Simulation summary

HSE06 on r2SCAN+rVV10 geometries gives a free-standing (100) film of 6 cation layers cut from polar orthorhombic (Pca21) Hf0.5Zr0.5O2 (polar axis c, Hf and Zr in alternate planes, with 2 × (O replaced by 2 F) on each face per 26 Å² cell) (remark: not checked against measurements; the k-mesh can miss a band edge) an electron affinity (from the bulk band edge, polarization's positive face) of 4.60 eV and an electron affinity (from the bulk band edge, polarization's negative face) of 4.73 eV.
PBEsol + defect scattering theory predicts that Se_{Ir} in Ir [Fm-3m] has a residual resistivity in the dilute limit of 5.07 μΩ cm per at.%.
harmonic transition-state theory on optB88-vdW//rev-vdW-DF2 gives cyclo[C(CH2CH3)(SiI)CHCHCHCH]* dissociation to (EtCp)* and SiI* over Si-terminated IrSi(011) (indexed with b < a < c) (remark: the same calculation in rev-vdW-DF2 missed its lab check on barriers; an adsorbate has partly split) a log10 of the backward rate constant in s⁻¹ (300 °C, per site at unit coverages) of 4.0.
r2SCAN on HSE06 geometries predicts that P_{N} in wurtzite GaN [P63mc] (charge +1, spin 1/2, about C1 symmetry, nucleus: Ga with 3 N at 1.90 to 1.92 Å and 1 P at 2.29 Å, 2.29 Å from the atom with the most spin) has a quadrupole coupling eQVzz/h of ⁶⁹Ga of 30.4 MHz and a net spin on the atom (in its Voronoi cell) of 0.033 electrons.
transition-state theory on optB88-vdW//r2SCAN+rVV10 predicts that the reaction OH* + BuCCH → C6H9* + H2O (BuCCH = 1-hexyne) on a-HfO2 slab with 6.7 surface OH per nm² (in-plane cell area 1.19 nm², pressure of the gas 10 Pa) (remark: not checked against measurements; one patch of a glass that a learned potential made) has a Arrhenius activation energy of desorption of the gaseous product (250 °C) of 0.77 eV and a log10 of the rate constant of desorption of the gaseous product in s⁻¹ (250 °C) of 9.2.
r2SCAN+rVV10 gives a free-standing (-201) film of 4 cation layers cut from β (C2/m) Ga2O3 (indexed on a 12.2 × 3.0 × 5.8 Å cell, bare) (remark: not checked against measurements; the film left that phase as it relaxed, and what it became depends on the search) a mean cation Bader charge in cation layer 1 (counted from the surface, mean of both faces) of 1.93 e and a mean cation Bader charge in cation layer 2 (counted from the surface, mean of both faces) of 1.93 e.
CCSD(T)//PBE0-D3(BJ) gives the gas-phase reaction Bi(SiH3)3 → Bi(SiH3)2 + SiH3 (remark: not checked against measurements) a bond dissociation enthalpy at 298 K of 221.9 kJ/mol.
ωB97M-V/SMD//B3LYP-D4 with no outer waters gives the aqueous conversion of [WO(C2H2O3)(OH)2(H2O)] (distorted octahedral, singlet, ligand bound by 1 alcohol O and 1 carboxyl O) to [WO2(C2H3O3)(OH)(H2O)] (octahedral, singlet, ligand bound by 1 alcohol OH and 1 carboxyl O, protonated at coordinated alcohol O) (balanced by liquid water; ligand, in any protonation state: glycolate) (remark: not checked against measurements) a standard Gibbs energy change at 25 °C of 10.5 kJ/mol.